Calculated properties

We ran HSE06-D3(BJ)//r2SCAN+rVV10 on the reaction O-H* + SiH3(NEt2) → O-SiH3* + HNEt2 (first ligand exchange) on amorphous SiO₂ surface with an OH density of 4.1 nm⁻² (1.45 nm² cell) (remark: not checked against measurements; one patch of a glass that a learned potential made) and found that its adsorption energy of the reactant before it reacts (negative values mean binding) is -1.16 eV, its energy of reaction between isolated reactants and isolated products is -0.68 eV, its energy change from the separated reactants to the separated products, at the energetically preferred site found is -0.84 eV, its reaction energy from separated reactants to adsorbed products, before desorption is -1.30 eV and its product desorption energy is 0.62 eV.
When the reaction Si-H* + AlMe2(OiPr) → Si-AlMe(OiPr)* + CH4 (ligand exchange on a hydrogen-ended surface) on Si(100)-(2×1), with one H on each dimer atom (1.18 nm² cell) is calculated with RPBE//r2SCAN+rVV10 (remark: not checked against measurements), the adsorption energy of the reactant before it reacts (negative values mean binding) is 0.44 eV, the energy of reaction between isolated reactants and isolated products is -0.33 eV, the reaction energy from separated reactants to adsorbed products, before desorption is -0.14 eV and the product desorption energy is -0.20 eV.